| Crystal | Space group | Case | Theory | Result |
|---|---|---|---|---|
| Zr3HfO8 | Amm2 | - | PW91 | calculated energy gap 4.05 eV |
| RuAlLa | Imma | +2.25% equibiaxial strain in (001), other strain components zero | PET-MAD-S 1.6 (machine-learned potential) | energy relative to the unstrained structure 12.34 meV atom⁻¹; direction-averaged in-plane stress σ_ip (positive for tension) 4.158 GPa |